compound; symmetry; case; functional; result
Zr₃PdZn₂ intermetallic; P4/mmm; -; PBEsol+DMFT; "largest paramagnetic-state d-shell local moment at long times 0.033 Bohr magnetons; instantaneous d-shell moment (maximum over sites) 0.800 Bohr magnetons; quasiparticle mass renormalisation 1.007"
CsRbLiAlH₆; P3m1; -; DFT-PBEsol; "frequency of the lowest Γ-point optical mode (negative values denote imaginary frequencies) 53.99 1/cm; direction-averaged optical dielectric constant 3.442; n_∞ (orientational average) 1.855; optical anisotropy Δn (n_e − n_o) 0.020"
InAl₂NAs₂; P3m1; -; HISS; calculated band gap 0.3 eV
Sc3YO6; R-3; -; DFT-PBEsol; "direction-averaged optical dielectric constant 4.556; n_∞ (orientational average) 2.135; optical anisotropy Δn (n_e − n_o) 0.018"
silver bismuth selenide (Ag₃BiSe₄); I4̄2m; -; DFT-HSE06; calculated band gap 0.0 eV
cubic niobium stannide; -; uniaxial strain ε = +2% along [111]; v2-sregTM; density of electronic states g(E) within roughly 0.2 eV on either side of the Fermi level 1.378 states/eV per atom
calcium rhodium indium germanide (CaRh₃InGe); P6̄m2; -; DFT-HSE06; frequency of the lowest Γ-point optical mode (negative values denote imaginary frequencies) -32.69 1/cm
hafnium zirconium titanium nitride (Hf₂ZrTi₃N₆); C2/m; uniaxial strain ε = +1.6% along [100]; MS1; "density of electronic states g(E) within roughly 0.4 eV on either side of the Fermi level 0.382 states/eV per atom; elastic strain energy 3.084 meV per atom; stress along the uniaxial loading direction (positive for tension) 5.919 GPa"